DFT results

ZrSeS/WSSe vdW heterojunction by r2SCAN+rVV10 with HSE06 band edges (remark: this method failed a lab check: barrier for holes) -> hole barrier from the lower sheet into the upper 0.988 eV
SnS2/In2Se3-tet vdW heterojunction by r2SCAN+rVV10 with HSE06 band edges (remark: this method failed a lab check: barrier for holes) -> hole barrier from the lower sheet into the upper 1.86 eV
ZrSeS/MoSSe vdW heterojunction by r2SCAN+rVV10 with HSE06 band edges (remark: this method failed a lab check: barrier for holes) -> hole barrier from the lower sheet into the upper 0.628 eV
ZrSSe on PdS2 by r2SCAN+rVV10 with HSE06 band edges (remark: this method failed a lab check: barrier for holes) -> hole barrier from the lower sheet into the upper 0.0631 eV
SiH on HfSe2 by r2SCAN+rVV10 with HSE06 band edges (remark: this method failed a lab check: barrier for holes) -> hole barrier from the lower sheet into the upper -0.348 eV
ZrS3/Cu2WS4 vdW heterojunction by r2SCAN+rVV10 with HSE06 band edges (remark: this method failed a lab check: barrier for holes) -> hole barrier from the lower sheet into the upper 0.272 eV
In2Se3-oct on MoO3 by r2SCAN+rVV10 with HSE06 band edges (remark: unreliable, as it has next to no gap; this method failed a lab check: barrier for holes) -> hole barrier from the lower sheet into the upper -2.54 eV
PtSeTe/MoSe2 vdW heterojunction by r2SCAN+rVV10 with HSE06 band edges (remark: this method failed a lab check: barrier for holes) -> hole barrier from the lower sheet into the upper -0.734 eV
PtSeS/MoSe2 vdW heterojunction by r2SCAN+rVV10 with HSE06 band edges (remark: this method failed a lab check: barrier for holes) -> hole barrier from the lower sheet into the upper 0.983 eV
MoTeS on PtSeTe by r2SCAN+rVV10 with HSE06 band edges (remark: unreliable, as it has next to no gap; this method failed a lab check: barrier for holes) -> hole barrier from the lower sheet into the upper 1.20 eV
MoSeS/MoSSe vdW heterojunction by r2SCAN+rVV10 with HSE06 band edges (remark: this method failed a lab check: barrier for holes) -> hole barrier from the lower sheet into the upper 0.677 eV
SnS2 on HfS3 by r2SCAN+rVV10 with HSE06 band edges (remark: this method failed a lab check: barrier for holes) -> hole barrier from the lower sheet into the upper 0.789 eV
PtSeS on HfSeS by r2SCAN+rVV10 with HSE06 band edges (remark: this method failed a lab check: barrier for holes) -> hole barrier from the lower sheet into the upper 0.571 eV
Sb2Te3/SiH vdW heterojunction by r2SCAN+rVV10 with HSE06 band edges (remark: this method failed a lab check: barrier for holes) -> hole barrier from the lower sheet into the upper -0.391 eV
W0.25Mo0.75Te2/MoSe2 vdW heterojunction by r2SCAN+rVV10 with HSE06 band edges (remark: this method failed a lab check: barrier for holes) -> hole barrier from the lower sheet into the upper -0.568 eV
MoSe2/HfSeS vdW heterojunction by r2SCAN+rVV10 with HSE06 band edges (remark: this method failed a lab check: barrier for holes) -> hole barrier from the lower sheet into the upper -0.502 eV
PdSe2/PtTe2 vdW heterojunction by r2SCAN+rVV10 with HSE06 band edges (remark: this method failed a lab check: barrier for holes) -> hole barrier from the lower sheet into the upper 1.32 eV
HfSeS on Mo0.5W0.5Te2 by r2SCAN+rVV10 with HSE06 band edges (remark: this method failed a lab check: barrier for holes) -> hole barrier from the lower sheet into the upper 1.14 eV
WTeSe/PdSe2 vdW heterojunction by r2SCAN+rVV10 with HSE06 band edges (remark: this method failed a lab check: barrier for holes) -> hole barrier from the lower sheet into the upper -0.516 eV
SnSe2/GaS vdW heterojunction by r2SCAN+rVV10 with HSE06 band edges (remark: this method failed a lab check: barrier for holes) -> hole barrier from the lower sheet into the upper -0.313 eV
GeI2/phosphorene vdW heterojunction by r2SCAN+rVV10 with HSE06 band edges (remark: this method failed a lab check: barrier for holes) -> hole barrier from the lower sheet into the upper 0.883 eV
MoTeS/MoSeTe vdW heterojunction by r2SCAN+rVV10 with HSE06 band edges (remark: unreliable, as it has next to no gap; this method failed a lab check: barrier for holes) -> hole barrier from the lower sheet into the upper 1.08 eV
PtSeS/W0.5Mo0.5Se2 vdW heterojunction by r2SCAN+rVV10 with HSE06 band edges (remark: this method failed a lab check: barrier for holes) -> hole barrier from the lower sheet into the upper 1.18 eV
PtTe2/W0.5Mo0.5Se2 vdW heterojunction by r2SCAN+rVV10 with HSE06 band edges (remark: this method failed a lab check: barrier for holes) -> hole barrier from the lower sheet into the upper -0.889 eV